Calculated properties

magnesium oxide (MgO) [Fm3̄m, #225], palladium atom occupying a magnesium lattice site, lowest-energy configuration for each charge state / r2SCAN (remark: the supercell may bias an open shell's anisotropy; not checked against measurements) / lowest principal value of the elastic dipole (positive if it expands the crystal) (charge -1, Fermi level at the valence band top): 8.1 eV / middle principal value of the elastic dipole (positive if it expands the crystal) (charge -1, Fermi level at the valence band top): 8.1 eV / highest principal value of the elastic dipole (positive if it expands the crystal) (charge -1, Fermi level at the valence band top): 16.4 eV
4H-silicon carbide, vanadium interstitial, most stable configuration on the diffusion path / r2SCAN (remark: the supercell may bias an open shell's anisotropy; not checked against measurements) / lowest principal value of the elastic dipole (positive if it expands the crystal) (charge +2, Fermi level at the valence band top): 4.0 eV / middle principal value of the elastic dipole (positive if it expands the crystal) (charge +2, Fermi level at the valence band top): 20.4 eV / highest principal value of the elastic dipole (positive if it expands the crystal) (charge +2, Fermi level at the valence band top): 20.4 eV
hcp Ru [P63/mmc], Cu on Ru's site / RPBE (remark: the same calculation in PBEsol missed its lab check) / lowest principal value of the elastic dipole (positive if it expands the crystal): -2.0 eV / middle principal value of the elastic dipole (positive if it expands the crystal): -2.0 eV / highest principal value of the elastic dipole (positive if it expands the crystal): -1.0 eV
zinc-blende gallium phosphide, phosphorus-on-gallium antisite defect, lowest-energy configuration for each charge state / r2SCAN (remark: not checked against measurements) / lowest principal value of the elastic dipole (positive if it expands the crystal) (charge +1, Fermi level at the valence band top): -2.2 eV / middle principal value of the elastic dipole (positive if it expands the crystal) (charge +1, Fermi level at the valence band top): -2.2 eV / highest principal value of the elastic dipole (positive if it expands the crystal) (charge +1, Fermi level at the valence band top): 5.9 eV